formula & symmetry & case & method & remark & dilute-limit defect resistivity per at.% [μΩ cm per at.%] \\
\hline
IrAl & Pm-3m, #221 & O at a vacancy of Ir near Ir on Al's site & PBEsol + defect scattering theory & not checked against measurements; spin-orbit coupling would change it & 104 \\